First-principles data

Calculations on the (0001) surface plane of hexagonal diamond Sn (slab thickness 3.8 Å, H-passivated) with rSCAN yield an electron affinity of 4.11 eV.
With PBEsol, we obtain for the (010) surface plane of orthorhombic Ga$_{2}$InP$_{2}$As (Imm2, no. 44) (12.0 Å slab) an electron affinity of 4.47 eV.
With LDA, we obtain for the (10-10) surface of SnSi5C6 (P31m) (14.3 Å film) an electron affinity of 4.21 eV.
Calculations on the (11$\bar{2}$0) surface plane of hexagonal Tl$_{3}$Br$_{2}$I (P$\bar{6}$m2, no. 187) (6.8 Å slab) with HSE03 yield an electron affinity of 2.87 eV.
Calculations on the (010) surface plane of monoclinic Na$_{2}$Zn$_{2}$S$_{3}$ (P2$_{1}$/c, no. 14) (10.6 Å slab) with SCAN yield an electron affinity of 2.32 eV.
Calculations on the (010) surface plane of monoclinic Y$_{2}$HfGeO$_{7}$ (Cm, no. 8) (9.3 Å slab) with TPSS yield an electron affinity of 1.77 eV.
Calculations on the (010) surface of Hg2ZnTe3 (Imm2) (13.8 Å film) with r²SCAN yield an electron affinity of 4.26 eV.
With PBE, we obtain for the (010) surface plane of orthorhombic SnSiO$_{4}$ (Cmmm, no. 65) (6.5 Å slab) an electron affinity of 5.93 eV.
With LAK, we obtain for the (11$\bar{2}$0) surface plane of trigonal GaAlAsSb (P3m1, no. 156) (4.2 Å slab) an electron affinity of 3.61 eV.
With r²SCAN, we obtain for the (010) surface plane of orthorhombic In$_{2}$AlAsSb$_{2}$ (Imm2, no. 44) (6.6 Å slab) an electron affinity of 4.44 eV.
Calculations on a free-standing 2D crystal of monoclinic MoSSe (Pm, no. 6) (2 ML) with LDA (remark: doubtful) yield an electron affinity of 4.42 eV.
With LDA, we obtain for the (110) surface plane of zinc-blende SiC (slab thickness 6.1 Å, H-passivated) an electron affinity of 2.96 eV.
Calculations on a sheet of Ge2SSe (P21/m) (2 layers) with HSE06@PBE yield an electron affinity of 3.34 eV.
With r2SCAN+rVV10, we obtain for a sheet of W2S3Se (Pm) (1 layer) an electron affinity of 3.85 eV.
Calculations on the (110) surface of NaLiSiH6 (F-43m) (7.5 Å film) with rSCAN yield an electron affinity of 2.74 eV.
With r2SCAN+rVV10, we obtain for the (010) surface plane of monoclinic Ga$_{2}$Al$_{2}$P$_{3}$As (Cm, no. 8) (5.9 Å slab) an electron affinity of 5.00 eV.
Calculations on a free-standing 2D crystal of GaBi$_{2}$SbTe$_{6}$ with PBE0@PBE yield an electron affinity of 4.45 eV.
Calculations on the (11$\bar{2}$0) surface plane of trigonal CdZnS$_{2}$ (P3m1, no. 156) (3.9 Å slab) with PBEsol yield an electron affinity of 3.57 eV.
Calculations on the (100) surface of HfZrTi2O8 (I-4m2) (6.8 Å film) with PBEsol yield an electron affinity of 4.06 eV.
With PBE, we obtain for the (0001) surface plane of hexagonal HfC (P6$_{3}$/mmc, no. 194) (9.3 Å slab) an electron affinity of 3.49 eV.
Calculations on a free-standing 2D crystal of LaOBiSe$_{2}$ with PBE yield an electron affinity of 4.40 eV.
Calculations on the (11$\bar{2}$0) surface plane of rhombohedral Pb$_{2}$SeTe (R$\bar{3}$m, no. 166) (8.8 Å slab) with HSE06@PBE yield an electron affinity of 3.61 eV.
Calculations on a (11-20) film of LaCuO2 (about 8 Å thick, with In for the outermost La) with revTPSS yield an electron affinity of 3.60 eV.
Calculations on a free-standing 2D crystal of GeSb$_{2}$SeTe$_{3}$ (at an in-plane biaxial strain of +1%) with PBE (remark: doubtful) yield an electron affinity of 3.84 eV.